Simulation summary

compound  symmetry  system  functional  mean density of states in a window of roughly ±0.4 eV centred on EF [states/eV per atom]
RhCoZnGa  F-43m  neutral Ga-on-Rh antisite, 32-atom cell  SOGGA11  0.552
Sc2PAs  P4/mmm  Se substituting for As, 1 in 8  r2SCAN-L  0.148